Computed values

amorphous InGaZnO4 with a low mass density of 5.53 g cm⁻³, In atom (bonded to 5 O; 3.01 Å from the defect) at interstitial H (charge -1; as a hydroxyl; nearest metals In at 2.5 Å, In at 2.7 Å, Ga at 2.9 Å, In at 3.0 Å and Ga at 3.0 Å) by r2SCAN (remark: such values missed their lab check, which had only other elements; a learned potential made the glass; it may ionize in a larger cell; metals trap two of the electrons, and in HSE06 such forms are almost never as stable as charge +1) → ¹¹⁵In NQCC (C_Q) 183 MHz, electric-field-gradient (EFG) asymmetry η 0.72